DFT results

Compound	System	Functional	Remark	Result
amorphous oxide of Ga and Zn in the atomic ratio 5:1	Zn atom (with a share of the trapped electrons; neighbours O at 1.93, 2.03 and 2.07 Å; nearest metal Ga at 2.48 Å; 1.55 Å from the defect) at an O vacancy holding one H (charge -1; as H on metal; the missing O was bonded to 2 Ga and 2 Zn; nearest metals Zn at 1.6 Å, Ga at 1.8 Å, Ga at 2.1 Å, Zn at 2.2 Å and Ga at 3.2 Å)	r2SCAN meta-GGA	such values missed their lab check; a learned potential made the glass; metals trap two of the electrons	QCC C_Q for Zn-67 -20.5 MHz; EFG asymmetry parameter η 0.81
monoclinic HfO₂	substitutional sulfur impurity at the oxygen site adjacent to an oxygen vacancy defect (S_O–v_O), charge -1, spin 1/2, on the O site with 3 Hf at a mean 2.08 Å and the O site with 3 Hf at a mean 2.08 Å, about C1 symmetry, nucleus: O with 4 Hf at 2.14 to 2.26 Å, 2.14 Å from the atom with the most spin	HSE06 hybrid DFT	this charge is never the stable one	isotropic ¹⁷O hyperfine constant A_iso -2.37 MHz; anisotropic ¹⁷O hyperfine coupling constant b (A∥ = a + 2b) -6.22 MHz; Voronoi spin population of the atom 0.074 electrons; p-projected spin magnetization within the atom's PAW sphere 0.017 electrons